Computed values

Within HSE06-D3(BJ)//r2SCAN+rVV10, the reaction Si-H* + CoCp2 → Si-Co(C5H5)* + CpH (ligand exchange on a hydrogen-ended surface) on H-terminated Si(100)-(2×1) with one H per dimer atom (in-plane supercell area 1.18 nm²) (remark: not checked against measurements; its electronic state is in doubt) is found to have a reaction energy (from the separated reactants to the separated products) of 0.48 eV and a desorption energy of the gaseous product of 0.20 eV.

CH2C(O)CHC(CH2)O(a) → CH2C(O)CHC(CH)O(a) + H(a) on the Pt(111) facet was studied in harmonic transition-state theory on RPBE//rev-vdW-DF2, where its log10 of the forward rate constant in s⁻¹ (200 °C) equals 7.5, its log10 of the forward rate constant in s⁻¹ (300 °C) equals 8.6, its log10 of the forward rate constant in s⁻¹ (400 °C) equals 9.4 and its log10 of the backward rate constant in s⁻¹ (300 °C, per site at unit coverages) equals 6.7.

half-Heusler BiCuMg (r2SCAN-relaxed structure) was studied in r2SCAN + Boltzmann transport with a constant relaxation time (remark: this method missed its lab check on Hall coefficients for a constant mean free path), where its ordinary weak-field Hall coefficient at 295 K (negative if electron-like) equals 1.85 ×10⁻¹⁰ m³/C.

HfCl4 adsorbed on monoclinic HfO2(-111) hydroxylated to 2.3 OH/nm² at terminal sites and 2.3 OH/nm² at bridging sites (lateral cell area 1.31 nm², under 10 Pa of gas) was studied in transition-state theory on r2SCAN+rVV10 (remark: not checked against measurements), where its log10 of the equilibrium fractional coverage by the intact molecule, ignoring reactions (250 °C) equals 0.0.

the previously adsorbate-free (110) face of rutile-structure TiO2 loaded with 0.9 HF per square nanometer (1.15 nm² slab cell) was studied in HSE06//r2SCAN+rVV10 (remark: sensitive to the slab's thickness), where its highest occupied level of the slab's upper half (relative to vacuum) equals -8.68 eV and its lowest unoccupied level of the slab's upper half (relative to vacuum) equals -4.83 eV.

atomic H on the stepped Ru(10-15) surface (H coverage 1.0 atoms/nm², lowest-energy site) was studied in rev-vdW-DF2, where its largest displacement of a host atom equals 0.05 Å and its strain energy of the host lattice equals 0.03 eV.

Within r2SCAN meta-GGA, Ge_W at the unstable stacking fault along the 1/2[11-1] slip path on (112) in cubic wolfram (W) in Im-3m is found to have a Bader charge of Ge (on the site nearest the fault plane) of -0.51 e, a distance from Ge to its nearest atom (on the site nearest the fault plane) of 2.668 Å, a Bader charge of Ge (far from the fault) of -0.43 e, a distance from Ge to its nearest atom (far from the fault) of 2.762 Å and a relaxation volume (far from the fault) of -1.5 Å³.

Within r2SCAN on r2SCAN+rVV10 geometries, the 180° domain wall on (010) in polar orthorhombic (Pca21) Zr0.964Si0.036O2 (with the tetragonal pattern reversed and the polar layers in register, which is locally Pbca, one random arrangement of 168 sites) (remark: not checked against measurements; a lower form on the path isn't counted) is found to have a wall energy of 24 mJ/m².

The reaction Ru(tmm)(CO)3 → Ru(tmm)(CO)2* + CO (Ru(tmm)(CO)3 = tricarbonyl(trimethylenemethane)ruthenium) at a full inhibitor layer of aniline (bound by aniline + OH* → C6H6N* + H2O; 2.3 per nm²) on hydroxylated m-ZrO2(-111) surface (4.5 bridging OH/nm²) (in-plane cell area 1.33 nm²) was studied in r2SCAN+rVV10, where its reacting Ru-O distance at the transition state equals 2.91 Å and its reacting Ru-C distance at the transition state equals 2.47 Å.

A zinc atom occupying a tin lattice site in tetragonal rutile stannic oxide (defect charge -2, conc. 1E20 cm-3, w/o free-carrier scattering, directional avg.) was studied in r2SCAN + T-matrix and Boltzmann transport (remark: this method missed its lab check on dopants that give free carriers; the change in the bonds probably reaches beyond the atoms calculated), where its lattice thermal conductivity at 300 K (with only the defect's mass change) equals 43.5 W/(m K).

Within HSE06 on r2SCAN geometries, an O atom (bonded to 1 In, 1 Ga and 1 Zn; 3.98 Å from the defect) at interstitial H (charge +1; as a hydroxyl; nearest metals Ga at 2.3 Å, Zn at 2.6 Å, In at 2.6 Å, Zn at 3.1 Å and Zn at 3.4 Å) in reduced-density amorphous InGaZnO4 (ρ = 5.24 g cm⁻³) (remark: such values missed their lab check; a learned potential made the glass) is found to have a quadrupole coupling C_Q of ¹⁷O of 4.30 MHz.

Within optB88-vdW//rev-vdW-DF2, the step from cyclo[C(CCHO)CCHCHCH]* and O* (initial state) to cyclo[C(CCO)CCHCHCH]* and OH* (final state) on the Rh(211) facet (remark: the same calculation in rev-vdW-DF2 missed its lab check) is found to have an activation barrier from the separately adsorbed reactants of 1.33 eV.

Within PBE0-D3(BJ), the gas-phase reaction Si(nBu)F3 → SiHF3 + C4H8 (C4H8: 1-butene) (remark: not checked against measurements) is found to have an activation enthalpy at 298 K (one step) of 318.7 kJ/mol and an activation entropy at 298 K and 1 bar (one step) of -5 J/(mol K).

Within HSE06 (partly with r2SCAN force constants) + T-matrix, Sn on C's site in 4H-SiC in P63mc (4H polytype, hexagonal (h) C site, neutral) (remark: not checked against measurements; from a small supercell, whose images affect the defect strongly) is found to have a resonant phonon-scattering frequency of 4.0 THz.

W–Cl bond scission of WCl* to W* + Cl* over the Si termination of tetragonal WSi2(112) was studied in optB88-vdW//rev-vdW-DF2 (remark: the same calculation in rev-vdW-DF2 missed its lab check), where its activation barrier from the adsorbed reactant equals 1.37 eV.

Within LC-ωPBE-D3(BJ)/SMD//B3LYP-D4, the aqueous cleavage of the Si-Cl bond of SiCl3-Cl by HF2⁻ (3 further explicit waters, etchant at 1 mol/L, associative path) (remark: this method missed its lab check) is found to have a Gibbs energy barrier at 25 °C (largest rise from the reactants or any minimum reached first) of 50.6 kJ/mol and a log10 of the Eyring rate per bond in s⁻¹ (25 °C, 1 mol/L of etchant) of 3.9.